## weberite-type NbLa₃O₇ in Pnma, #62
DFT-HSE06 results
theoretical smallest direct gap: 4.414 eV

## CsRb3Cd4O2Se4 in P1
DFT-PBEsol results
theoretical smallest direct gap: 1.340 eV

## SnBr2 in Pnma
DD-r2SCANH results
theoretical smallest direct gap: 3.617 eV
measured: band gap 3.4 eV

## B1 indium mononitride
TM results
remark: doubtful: the gap is so narrow that the bands may be crossed or inverted
theoretical smallest direct gap: 0.836 eV
measured: InN (wurtzite, P63mc): band gap 0.67 eV (300 K)

## ZnCd₅S₅Se in Cm, #8
HSE06@PBE results
theoretical smallest direct gap: 1.928 eV

## gallium hydride Ga₅H₉ in I4mm, #107
evGW0@r2SCAN results
theoretical smallest direct gap: 5.088 eV
median energy of the optical transitions: 8.122 eV

## ordered LuSc₁.₅Ga₀.₅N₃ in Pm, #6
DFT-HSE06 results
theoretical smallest direct gap: 1.273 eV

## C₁₈H₁₂F₄ in P1̄, #2, +2% uniaxial strain along [010]
TASK results
theoretical smallest direct gap: 1.988 eV

## AsOFCl2 in P21/c
vdW-DF-C09 results
theoretical smallest direct gap: 3.264 eV

## C₁₄H₁₂N₂O₄ in P1̄, #2, at 6 GPa
HSE06+D3(BJ) results
theoretical smallest direct gap: 3.370 eV
hole mass (harmonic mean over directions): 1.841 m_e

## Ge₂S₃H₂ in R3̄, #148, +1.5% biaxial strain in the (0001) plane
GW (G0W0 from r2SCAN) results
theoretical smallest direct gap: 4.786 eV

## ordered W₀.₇₅Mo₀.₂₅SeTe in Cm, #8, +2% uniaxial strain along [100]
r2SCAN+D3(BJ) results
theoretical smallest direct gap: 1.185 eV

## barium strontium zirconium sulfide BaSrZrS₄ in P2₁/m, #11
DFT-PBEsol results
theoretical smallest direct gap: 2.175 eV

## ordered Mg₀.₅Cd₀.₅Cl in C2/m, #12
HISS results
theoretical smallest direct gap: 1.275 eV
hole mass (harmonic mean over directions): 0.269 m_e

## zinc metagermanate in R3̄, #148
DFT-r2SCAN results
theoretical smallest direct gap: 2.120 eV

## LuAlTa2N4O2 in Fmm2
r2SCAN+rVV10 results
remark: doubtful: the gap is so narrow that the bands may be crossed or inverted
theoretical smallest direct gap: 0.032 eV

## Mn₂LaSiN in Cmcm, #63, +1.5% uniaxial strain along [100]
DFT-HSE06 results
remark: doubtful: the k-points may have missed a band edge, or a crossing of bands
theoretical smallest direct gap: 0.232 eV

## intermetallic NbRu₂In in Fm3̄m, #225
HSE12 results
remark: doubtful
theoretical smallest direct gap: 0.934 eV

## LuScCu2O2Se2 in P4mm, -4.5% uniaxial strain along [110]
DFT-HSE06 results
theoretical smallest direct gap: 2.394 eV
median energy of the optical transitions: 6.413 eV

## pyrochlore Bi2Sn2O7 in Fd-3m, +1% biaxial strain in the (110) plane
DD-r2SCANH results
theoretical smallest direct gap: 4.606 eV

## ordered KSnAs₀.₅Sb₀.₂₅P₀.₂₅ in Cm, #8, on the lattice of K4Pb4As2SbP
DFT-HSE06 results
theoretical smallest direct gap: 0.735 eV

## sodium scandium gallium nitride Na₃Sc₃Ga₂N₆ in P6̄, #174, -0.8% biaxial strain in the (0001) plane
DFT-HSE06 results
theoretical smallest direct gap: 1.026 eV

## InLiNaSbS₄ in P2/m, #10
revPBE0 results
theoretical smallest direct gap: 2.867 eV

## B₅AlP₅As in P3m1, #156, +3% uniaxial strain along [11-20], other dimensions held
DFT-HSE06 results
remark: doubtful
theoretical smallest direct gap: 1.651 eV